Calculated properties

With harmonic transition-state theory on RPBE//rev-vdW-DF2, we obtain for bond scission in Si₂Cl₆* yielding SiCl₂SiCl₃* + Cl* on hexagonal MoSi₂(101̄1) terminated by Si atoms a log10 of the reverse rate constant in s⁻¹ at 300 °C, per site at unit coverages of 1.8 and a log₁₀ of the surface reaction probability per collision from the gas phase at 300 °C of -18.3. Calculations on the elementary step BBB* → B2* + B* at the Al/Co-terminated (110) surface of CoAl with harmonic transition-state theory on optB88-vdW//rev-vdW-DF2 (remark: the same calculation in rev-vdW-DF2 missed its lab check on barriers; the surface itself rearranges; the saddle has no imaginary mode on a rigid slab) yield a log10 of the reverse rate constant in s⁻¹ at 300 °C, per site at unit coverages of 8.2. Calculations on the reaction RhCp(CO)2* → RhCp(CO)* + CO* on Rh(211) with harmonic transition-state theory on r2SCAN+rVV10//rev-vdW-DF2 (remark: the same calculation in rev-vdW-DF2 missed its lab check on barriers; a lower path, on which other bonds change too, may exist; the barrier may be far too high, as the path may not begin at the reactant's lowest pose; it probably has a faster way to split; the slab's lower magnetic state isn't used) yield a log10 of the reverse rate constant in s⁻¹ at 300 °C, per site at unit coverages of 3.7 and a log₁₀ of the surface reaction probability per collision from the gas phase at 300 °C of 0.0. Calculations on the dissociation of adsorbed AlHCl into adsorbed AlCl and H on Ru(0001) with harmonic transition-state theory on RPBE//rev-vdW-DF2 yield a log10 of the reverse rate constant in s⁻¹ at 300 °C, per site at unit coverages of 12.5. With harmonic transition-state theory on rev-vdW-DF2, we obtain for the rearrangement of surface-bound C6 from its cyclic to its open-chain isomer on the Si-terminated (111) facet of CoSi₂ (chain-C6: a chain of bare carbon atoms, ring-C6: a ring of bare carbon atoms) (remark: this method missed its lab check on barriers; the surface itself rearranges) a decadic logarithm of the backward rate coefficient in s⁻¹ at 300 °C of -5.3. Calculations on the elementary step SiH₃I* → SiH₃* + I* at the Ni/Si-terminated (111) surface of NiSi with harmonic transition-state theory on RPBE//rev-vdW-DF2 (remark: the saddle is mainly another motion than the bond's breaking) yield a log10 of the reverse rate constant in s⁻¹ at 300 °C, per site at unit coverages of -2.8 and a log₁₀ of the surface reaction probability per collision from the gas phase at 300 °C of -8.2. With harmonic transition-state theory on r2SCAN+rVV10//rev-vdW-DF2, we obtain for the reaction of surface-bound Mo(NH₂)Cl with one hydrogen adatom that leaves Mo(NH₂) and HCl adsorbed on the Mo/N-terminated (001) face of beta-phase Mo₂N (remark: the same calculation in rev-vdW-DF2 missed its lab check on barriers; the saddle is only one stage's, and another may be higher; DFT didn't follow the whole path) a log10 of the reverse rate constant in s⁻¹ at 300 °C, per site at unit coverages of 8.4. Calculations on the reaction N₂H₄* + F* → NH₂NH* + HF* on Mo(110) precovered with 7.1 F per nm² (1.12 nm² cell) with harmonic transition-state theory on RPBE//rev-vdW-DF2 (remark: the layer rearranges into a higher form than its reference, and a lower one may exist; an adsorbed state may be short-lived) yield a log10 of the reverse rate constant in s⁻¹ at 300 °C, per site at unit coverages of 9.7. Calculations on H atom transfer from adsorbed CH₃C(C)CH₃ to the Si-terminated TaSi₂(101̄2) surface, leaving CH₃C(C)CH₂* with harmonic transition-state theory on RPBE//rev-vdW-DF2 (remark: the surface itself rearranges) yield a log10 of the reverse rate constant in s⁻¹ at 300 °C, per site at unit coverages of 7.0. Calculations on the reaction Al(CH3CH(CH2)CH3)2(Cp)* → Al(CH3CH(CH2)CH3)(Cp)* + CH3CH(CH2)CH3* on Al-terminated θ-CuAl2(001) with harmonic transition-state theory on RPBE//rev-vdW-DF2 (remark: a bond is so stretched that an adsorbate may be little more than its pieces) yield a log10 of the reverse rate constant in s⁻¹ at 300 °C, per site at unit coverages of 6.1. With harmonic transition-state theory on r2SCAN+rVV10//rev-vdW-DF2, we obtain for the reaction SiH3OC(CH3)(CHC(CH3)(O))* → SiH2OC(CH3)(CHC(CH3)(O))* + H* on Ru/Si-terminated CsCl-type RuSi(110) (remark: the same calculation in rev-vdW-DF2 missed its lab check on barriers; it probably has a faster way to split) a log10 of the reverse rate constant in s⁻¹ at 300 °C, per site at unit coverages of 9.8 and a log₁₀ of the surface reaction probability per collision from the gas phase at 300 °C of 0.0. Calculations on SiCl₂I* dissociation into SiCl₂* and I* on the Si-terminated C49-TiSi₂(021) surface (a < c < b) with harmonic transition-state theory on rev-vdW-DF2 (remark: this method missed its lab check on barriers) yield a log10 of the reverse rate constant in s⁻¹ at 300 °C, per site at unit coverages of 3.4.